First-principles data

- Pt2Ni in #139, (100) face, 8.1 Å thick film: optB86b-vdW magnetic moment 0.41 μB/atom
- SrAuBi2, film with its surfaces parallel to the (100) planes, thickness ≈ 7 Å, indices referred to the ordered cell, Eu substituted for the outermost Sr: GGA-PBEsol magnetic moment 1.15 μB/atom